DFT results

With r2SCAN+rVV10, we obtain for a rearranged form of bare β-Ga2O3(010), after replacing 10.2 O per nm² by S (surface unit cell of 1.37 nm²) (remark: a rebuilt layer, which a real surface needn't reach) a valence band maximum of the slab's upper half relative to vacuum of -6.74 eV and an E_CBM − E_vac for the slab's top half of -3.89 eV. With r2SCAN+rVV10, we obtain for Si3N4(10-10) (β phase, clean starting surface, 4.5 replacements nm⁻², each 2 N by 3 O) (surface unit cell of 1.32 nm²) (remark: a rebuilt layer, which a real surface needn't reach; the slab may be too thin) a valence band maximum of the slab's upper half relative to vacuum of -6.98 eV and an E_CBM − E_vac for the slab's top half of -1.52 eV. With r2SCAN+rVV10, we obtain for a rearranged form of α-cristobalite SiO2(101) with NH2, after replacing 0.6 NH2 per nm² by Cl (surface unit cell of 1.63 nm²) (remark: the surface is metastable, as it has a lower form) a valence band maximum of the slab's upper half relative to vacuum of -5.75 eV and an E_CBM − E_vac for the slab's top half of -0.58 eV. With r2SCAN+rVV10, we obtain for bare Si0.5Ge0.5(100), with buckled dimers (p(2×2)) (surface unit cell of 1.23 nm²) (remark: one random arrangement of the alloy) a valence band maximum of the slab's upper half relative to vacuum of -5.28 eV and an E_CBM − E_vac for the slab's top half of -4.82 eV.